Simulation summary

Task: estimate the rVV10 result for Hf2SnS2Se4 (P3m1, #156) (biaxial ε∥ = -3%, (0001) plane).
Answer: lowest Γ-point phonon frequency excluding acoustic modes (imaginary reported as negative) 17.67 cm⁻¹

Task: estimate the DFT (r2SCAN) result for Cs2KAsF6 (Fm-3m, #225).
Answer: lowest Γ-point phonon frequency excluding acoustic modes (imaginary reported as negative) 41.29 cm⁻¹

Q: What does HSEsol give for TiRh2In (P4/mmm, #123)?
A: The lowest Γ-point phonon frequency excluding acoustic modes (imaginary reported as negative) is 126.8 cm⁻¹.

Q: What does hybrid DFT (HSE06) give for AgInSn (P42/mmc, #131)?
A: The lowest Γ-point phonon frequency excluding acoustic modes (imaginary reported as negative) is 33.16 cm⁻¹.